Simulation summary

rock-salt PbSe was studied in HSE06, where its computed band gap equals 0.73 eV. When PbSe (Fm-3m) is measured, the band gap is 0.26 eV (NaCl type, at L). Ga2RhFe4 in R-3m was studied in r²SCAN, where its computed band gap equals 0.00 eV. Within HSE06, RbNaCdO2 in C2/c is found to have a computed band gap of 2.63 eV. Within HSE06, AlTeI in Pnma is found to have a computed band gap of 3.02 eV. Nd2Ti2O5Se2 in I4/mmm was studied in HSE06 (remark: 4f levels left out), where its computed band gap equals 1.29 eV. L12 Sn3La (nonmagnetic calculation) was studied in r²SCAN, where its computed band gap equals 0.00 eV. In the lab, Sn3La (Pm-3m) shows a band gap of 0 eV (a metal, no gap). Within HSE06, RuYO4 in Pc is found to have a computed band gap of 2.03 eV. Within r²SCAN+rVV10, Cr2PrSi2C in P4/mmm (remark: 4f levels left out) is found to have a computed band gap of 0.00 eV. AlSiCN in P3m1 was studied in r²SCAN+rVV10, where its computed band gap equals 3.83 eV. MgNa2SiO4 in Pc was studied in GW (G0W0@r²SCAN), where its computed band gap equals 7.40 eV. Within HSE06, KPN2 in I-42d is found to have a computed band gap of 5.28 eV. Within GW (G0W0@r²SCAN), ScBiS3 in R3c (start: r²SCAN) is found to have a computed band gap of 2.65 eV. Within GW (G0W0@r²SCAN), arsenopyrite-type FeAsTe (start: r²SCAN) is found to have a computed band gap of 0.99 eV. ZrY3O6 in R-3 was studied in HSE06, where its computed band gap equals 0.44 eV. Within HSE06, IrAgTe4 in P2/m is found to have a computed band gap of 0.00 eV. Within r²SCAN, Cu7Ge in P2_1/m is found to have a computed band gap of 0.00 eV. ReSn8Pb27Te36 in Amm2 was studied in r²SCAN+rVV10, where its computed band gap equals 0.00 eV. Within HSE06 with spin-orbit coupling, TiZr4Pb5O15 in Cm is found to have a computed band gap of 3.75 eV. Within r²SCAN, bixbyite-type Pr2O3 (remark: 4f levels left out) is found to have a computed band gap of 4.09 eV. In the lab, Pr2O3 (phase not stated) shows a band gap of 3.9 eV. stannite Ag2CdGeSe4 in I-42m was studied in TASK, where its computed band gap equals 0.90 eV. InBi16Gd15O48 in R3 was studied in HSE06, where its computed band gap equals 3.75 eV. ZnBeGe2N4 in I-4 was studied in HSE06, where its computed band gap equals 3.86 eV. Within r²SCAN, ZnCdMg2Se4 in I-42m is found to have a computed band gap of 2.23 eV. V5C2 in P-1 (nonmagnetic calculation) was studied in r²SCAN, where its computed band gap equals 0.00 eV. Within r²SCAN, Au3PbO6 in C2/m is found to have a computed band gap of 0.00 eV. Ge3P4 in P-43m was studied in G0W0 with spin-orbit coupling, where its computed band gap equals 0.84 eV. C6H5N3 in P21/m was studied in HSE06, where its computed band gap equals 3.74 eV. Within HSE06, W4CuLa2NaO16 in P1 is found to have a computed band gap of 3.00 eV. ZnCaTeS in R3m was studied in HSE06, where its computed band gap equals 2.62 eV. InTe3 in Cmcm was studied in r²SCAN+rVV10, where its computed band gap equals 0.00 eV. Al7InBiLa7O24 in P1 was studied in r²SCANh, where its computed band gap equals 5.51 eV. Within HSE06, CaIr2P2 in P3221 is found to have a computed band gap of 0.72 eV.